Crystal, Symmetry, System, Theory, Remark, Result
CuIr4B3, I4/mcm, -, PBEsol, -, atomic volume 10.8 Å3/atom
CaNdGa3O7, P21, -, "HSE06 with spin-orbit coupling where it matters, at 300 K", without spin-orbit coupling, electron density-of-states effective mass (HSE06) 0.40 mₑ
Y5Ni10Al2, Imm2, interstitial He, r²SCAN, in a cell of 17 atoms, interstitial helium binding energy -0.99 eV; relaxation volume of one He interstitial 2.8 Å^3
BeCN2, I-4m2, -, HSE06, -, E_f -0.45 eV/atom
AlFe7, I4/mmm, -, r²SCAN, -, atomic volume 11.9 Å3/atom
CuMg2, Fddd, (115) face, r²SCAN, -, surface energy 1.09 J/m2
IrBa2O5, Pnma, -, r²SCAN, -, atomic volume 15.1 Å3/atom
RhAgTe4, Cmcm, -, r2SCAN+rVV10, -, shear modulus 16 GPa; Young's modulus 45 GPa
Zr2SiAsSe2, P-4m2, "(001) face, slab: large", r²SCAN, -, r2SCAN E_ad(CO) -0.37 eV
Be2Ni6Zr3, Im-3m, -, "a learned potential, on a structure that the potential relaxed and DFT didn't", -, "volume after relaxation with a machine-learning interatomic potential instead of DFT 13.06 Å3/atom; energy of formation ΔE_f from a machine-learned interatomic potential at the geometry optimized with that potential rather than DFT -0.448 eV/atom; machine-learned force field energy above the hull of competing phases (MLFF-optimised geometry, not optimised by DFT) 6 meV/atom"
In2SbAs, P212121, (100) face, r2SCAN+rVV10, -, ionization potential (IP) 5.15 eV
columbite-type V2NiO6, -, -, r2SCAN+U, -, bulk modulus 169 GPa
Hf20C16Sb8I, P-3m1, -, r2SCAN+rVV10, -, ρ 9.99 g cm⁻³; atomisation energy per atom 7.15 eV/atom; DOS(E_F) 0.204 per eV per atom
Co18Ge17B, Imm2, -, r²SCAN, -, magnetic moment 0.00 Bohr magnetons per atom
AlGe7, P-43m, element: Al, r²SCAN, -, E_surf for the lowest-energy termination of the most easily formed face 0.89 J/m2; exposed Al fraction on the most stable surface (top view) 31 %
In4Pt2Zr5, Pnnm, (100) face, r²SCAN, -, work function Φ 3.80 eV
CsRbSnGeI4Br2, P21, -, r2SCAN+rVV10, -, ρ 4.38 g cm⁻³; ΔE vs. competing phases 20 meV/atom; atomisation energy per atom 2.86 eV/atom
Mo2Ta7RbN10, P63/mmc, -, r2SCAN+rVV10, -, ρ 12.63 g cm⁻³; ΔE vs. competing phases 58 meV/atom; atomisation energy per atom 7.11 eV/atom; DOS(E_F) 0.06 per eV per atom
Cu11NiCa12As12, P-62m, -, HSE06, -, ρ 4.92 g cm⁻³; ΔE vs. competing phases 6 meV/atom
Al3ScCaO7, P-1, carriers: electrons, "HSE06 with spin-orbit coupling where it matters, at 300 K", -, electron density-of-states effective mass (HSE06) 0.48 mₑ
Co32Si15B, Cm, -, r²SCAN, -, highest magnetic moment on any atom 1.54 μB; μ_0M 0.60 T; magnitude of the spin polarisation of the Fermi-level density of states 34 %; energy of the lowest non-ferromagnetic order relative to the ferromagnetic state 14 meV per magnetic atom
OsSrBaLiO6, F-43m, (111) face, r²SCAN, -, surface energy 0.67 J/m2
Sc7B2N5H2, R3m, -, r²SCAN, -, ρ 3.98 g cm⁻³; ΔE vs. competing phases 17 meV/atom; atomisation energy per atom 5.98 eV/atom; DOS(E_F) 0.18 per eV per atom
AlZrSi, Cmcm, (151) face, r²SCAN, -, work function Φ 3.84 eV